{"compound": "amorphous HfO2 with 6.7×10¹⁴ F atoms/cm²", "system": "reaction Hf(PMe3)2* + 4 F* → Hf vacancy + HfF4(PMe3)2(g) at a top Hf atom (originally bonded to 5 F and 1 O), 1.19 nm² surface cell", "method": "rev-vdW-DF2//r2SCAN+rVV10", "remark": "not checked against measurements; a state may be metastable; crowded by its periodic images; one patch of a glass that a learned potential made; the surface is metastable, as it has a lower form", "etch product desorption energy [eV]": 3.33}
{"compound": "β-ZrF4(100) decorated with a single ZrF4 unit", "system": "reaction ZrCl4* → ZrCl4(g) at the added Zr atom (originally bonded to 6 F), 1.54 nm² surface cell", "method": "HSE06-D3(BJ)//r2SCAN+rVV10", "remark": "not checked against measurements; a state may be metastable", "etch product desorption energy [eV]": 1.41}
{"compound": "(11-20) surface of α-AlF3", "system": "reaction AlCl2* + F* → Al vacancy + AlFCl2(g) at a top Al atom (originally bonded to 5 F), 1.39 nm² surface cell", "method": "r2SCAN+rVV10", "remark": "not checked against measurements; a state may be metastable", "etch product desorption energy [eV]": 3.66}
{"compound": "clean In2O3(111) surface of the bixbyite phase", "system": "reaction In(CF3COO)3* + 3 H* (on O) → In vacancy holding 3 H + In(CF3COO)3(g) at a top In atom (originally bonded to 5 O), 1.78 nm² surface cell", "method": "RPBE//r2SCAN+rVV10", "remark": "not checked against measurements; a state may be metastable", "etch product desorption energy [eV]": 1.20}
{"compound": "amorphous Al2O3 with 7.2 F per nm²", "system": "reaction Al(NMe2)2* + F* → Al vacancy + AlF(NMe2)2(g) at a top Al atom (originally bonded to 2 O and 2 F), 1.11 nm² cell", "method": "HSE06-D3(BJ)//r2SCAN+rVV10", "remark": "not checked against measurements; a state may be metastable; one patch of a glass that a learned potential made; the surface is metastable, as it has a lower form", "etch product desorption energy [eV]": 3.09}